At the r²SCAN level, Cu1 P2 Sc6 in P-62m shows a magnetization M of 0.61 μ_B/atom.

Experiment gives FePt3 (disordered fcc, Fm-3m) a saturation moment per atom of 1 μB (disordered by cold working, low temperature). At the r²SCAN+SOC level, isoferroplatinum (FePt$_3$) (remark: not the ground state) shows a magnetization M of 1.16 μ_B/atom.

At the GGA-PBEsol level, C5 Cu1 Fe1 N6 O1 in I4mm shows a magnetization M of 0.07 μ_B/atom.

According to LDA, Cs2MoOF5 in I4mm (-2.4% biaxial strain in the (001) plane) has a magnetization M of 0.11 μ_B/atom.